{"formula": "baddeleyite (ZrO2)", "case": "Al_Zr–C_O pair, charge +2, spin 1/2, on the O site with 3 Zr at a mean 2.09 Å, about C1 symmetry, nucleus: Zr with 6 O at 2.02 to 2.29 Å and 1 C at 2.63 Å, 2.63 Å from the atom with the most spin", "xc": "HSE06 hybrid DFT", "remark": "the isotropic part lacks core polarization", "⁹¹Zr anisotropic hyperfine coupling constant b (A∥ = a + 2b) [MHz]": -7.96}